Relaxed structures from a DFT study of the reaction Ni(Me-amd)2* → Ni(CH3NC(CH3)NCH2)(Me-amd)* + H* on Ni/Si-terminated NiSi(111) precovered with 3.9 CH3 per nm²

They can include metastable forms and reference structures, such as a clean host or a free molecule. Learned potentials proposed many of the starting structures, and made any amorphous part.

A slab (C6H18Ni56Si64), relaxed in rev-vdW-DF2 with the first 68 atoms held:
144
Lattice="12.7812 0 0 -2.3901 12.0786 0 0 0 27.5" pbc="T T F"
Si 12.391 1.375 6
Si 5.402 4.395 6
Si 11.195 7.415 6
Si 4.207 10.434 6
Ni 7.761 0.351 6.214
Ni 0.773 3.371 6.214
Ni 6.566 6.391 6.214
Ni -0.422 9.41 6.214
Si 2.795 2.331 6.349
Si 8.588 5.351 6.349
Si 1.6 8.37 6.349
Si 7.393 11.39 6.349
Si 8.068 2.721 6.425
Si 1.08 5.741 6.425
Si 6.873 8.76 6.425
Si -0.115 11.78 6.425
Ni 10.09 1.681 6.56
Ni 3.102 4.701 6.56
Ni 8.895 7.721 6.56
Ni 1.907 10.74 6.56
Si 5.46 0.657 6.774
Si 11.253 3.677 6.774
Si 4.265 6.697 6.774
Si 10.058 9.716 6.774
Ni 4.741 2.824 7.511
Ni 10.534 5.844 7.511
Ni 3.546 8.863 7.511
Ni 9.339 11.883 7.511
Ni 1.213 1.257 7.78
Ni 7.007 4.277 7.78
Ni 0.018 7.296 7.78
Ni 5.811 10.316 7.78
Si 7.483 0.404 8.517
Si 0.494 3.424 8.517
Si 6.288 6.443 8.517
Si -0.701 9.463 8.517
Ni 8.646 2.4 8.731
Ni 1.658 5.42 8.731
Ni 7.451 8.439 8.731
Ni 0.463 11.459 8.731
Si 10.668 1.36 8.866
Si 3.16 1.75 8.942
Si 3.68 4.379 8.866
Si 8.953 4.77 8.942
Si 9.473 7.399 8.866
Si 1.965 7.789 8.942
Si 2.485 10.419 8.866
Si 7.758 10.809 8.942
Ni 5.182 0.71 9.077
Ni 10.975 3.73 9.077
Ni 3.987 6.749 9.077
Ni 9.78 9.769 9.077
Si 6.345 2.706 9.291
Si -0.643 5.725 9.291
Si 5.15 8.745 9.291
Si -1.838 11.765 9.291
Ni -0.167 1.853 10.028
Ni 5.627 4.873 10.028
Ni -1.362 7.892 10.028
Ni 4.432 10.912 10.028
Ni 9.087 0.286 10.296
Ni 2.099 3.305 10.296
Ni 7.892 6.325 10.296
Ni 0.903 9.345 10.296
Si 8.368 2.453 11.033
Si 1.38 5.472 11.033
Si 7.173 8.492 11.033
Si 0.185 11.512 11.033
Ni 3.735 1.449 11.25
Ni 9.531 4.457 11.221
Ni 2.529 7.458 11.216
Ni 8.299 10.533 11.328
Si 5.754 0.361 11.419
Si 11.02 0.807 11.421
Si 11.551 3.396 11.445
Si 4.039 3.815 11.431
Si 10.302 9.422 11.415
Ni -0.939 5.75 11.537
Si 4.543 6.393 11.453
Si 9.825 6.823 11.49
Ni 4.847 8.744 11.536
Si 2.837 9.818 11.498
Ni 6.064 2.733 11.567
Ni -2.134 11.794 11.555
Si 1.443 1.712 11.74
Si 7.253 4.726 11.736
Si 0.243 7.759 11.794
Si 6.003 10.766 11.777
Ni -0.504 9.943 12.533
Ni 7.687 0.9 12.588
Ni 0.643 3.897 12.724
Ni 6.437 6.894 12.713
Ni 9.956 2.351 12.817
Ni 2.948 5.337 12.845
Ni 1.747 11.39 12.843
Ni 8.688 8.39 12.869
Ni 11.468 0.398 13.596
Si 3.359 1.354 13.632
Ni 4.497 3.414 13.611
Si 9.199 4.394 13.602
Si 2.238 7.405 13.609
Ni 10.354 6.494 13.689
Ni 3.397 9.497 13.715
Si -0.344 5.599 13.818
Si 5.53 8.632 13.789
Ni 1.027 1.525 13.881
Si 6.42 2.333 13.942
Ni 6.835 4.564 13.874
Si 10.664 8.862 13.947
Si -1.816 11.356 13.908
Ni -0.116 7.795 14.004
Ni 5.632 10.81 13.951
Si 3.663 11.914 14.001
Si 11.821 2.682 14.151
Si 4.835 5.701 14.152
Si 1.175 9.624 14.23
Si 8.01 10.388 14.161
Si 9.303 0.663 14.298
Si 2.311 3.557 14.306
Si 8.118 6.555 14.303
C 11.557 3.186 15.988
C 4.573 6.215 15.986
C 8.938 1.056 16.13
C 8.241 10.111 16.066
H 8.555 2.084 16.23
H 10.509 3.451 16.179
C 2.148 3.77 16.188
H 3.501 6.237 16.223
C 7.969 6.683 16.197
H 4.987 7.205 16.22
H -0.599 4.04 16.277
H 8.937 9.29 16.281
H 1.657 4.723 16.44
H 8.177 0.366 16.525
H 7.233 7.437 16.505
H 8.653 11.029 16.511
H 11.828 2.329 16.626
H 1.564 2.949 16.626
H 3.15 3.758 16.64
H 5.064 5.471 16.634
H 7.668 5.71 16.614
H 8.949 6.949 16.619
H 7.277 9.894 16.55
H 9.844 0.956 16.742
